{"compound": "GeSn2Te3", "space_group": "P-3m1, trigonal", "method": "hybrid DFT (HSE06)", "calculated bandgap energy [eV]": 0.30}
{"compound": "HfZr3Hg2", "space_group": "P4mm", "method": "hybrid DFT (HSE06)", "calculated bandgap energy [eV]": 0.00}
{"compound": "Hg4SSe3", "space_group": "R3m", "method": "hybrid DFT (HSE06)", "calculated bandgap energy [eV]": 0.00}
{"compound": "CSi3", "space_group": "P3m1, trigonal", "method": "HSE12s", "calculated bandgap energy [eV]": 0.00}
{"compound": "Y6P3TeS2", "space_group": "C2/m, monoclinic", "system": "shear strain of +2.25% between the [100] and [010] directions", "method": "hybrid DFT (HSE06)", "calculated bandgap energy [eV]": 0.00}
{"compound": "MgIr2Sn2", "space_group": "P-3m1, trigonal", "method": "HISS", "calculated bandgap energy [eV]": 0.00}
{"compound": "MnTiF6", "space_group": "Fm-3m", "system": "-2% uniaxial strain along [111]", "method": "DD-RSH-CAM", "calculated bandgap energy [eV]": 8.36}
{"compound": "ordered LaBr2I0.5Cl0.5", "space_group": "Amm2, orthorhombic", "system": "shear strain of +1.2% between the [010] and [100] directions", "method": "rVV10", "calculated bandgap energy [eV]": 2.41}
{"compound": "Pt3RhCu2Al6", "space_group": "I4mm, tetragonal", "system": "+2% (001) biaxial strain", "method": "DFT (r2SCAN)", "calculated bandgap energy [eV]": 0.00}
{"compound": "Al5P2AsN2", "space_group": "I-4m2", "system": "at 6 GPa", "method": "LDA (VWN)", "calculated bandgap energy [eV]": 1.02}
{"compound": "PdNi", "space_group": "R-3m, rhombohedral", "method": "DFT-LDA", "calculated bandgap energy [eV]": 0.00}
{"compound": "ZrP2O6F2", "space_group": "P-3m1", "system": "+3% biaxial strain in the (0001) plane", "method": "B3LYP", "calculated bandgap energy [eV]": 5.87}
{"compound": "La3BiO6", "space_group": "R-3", "method": "DD-RSH-CAM", "calculated bandgap energy [eV]": 4.70}
{"compound": "beta-Y2Si2O7", "space_group": "C2/m", "method": "hybrid DFT (HSE06)", "calculated bandgap energy [eV]": 6.59}
{"compound": "Ba2Er2O5", "space_group": "C2/m, monoclinic", "system": "+0.75% (010) biaxial strain", "method": "hybrid DFT (HSE06)", "calculated bandgap energy [eV]": 4.51}
{"compound": "NaTl3Br4", "space_group": "Cmmm, orthorhombic", "system": "uniaxial strain ε = +3% along [010]", "method": "mTASK", "calculated bandgap energy [eV]": 4.42}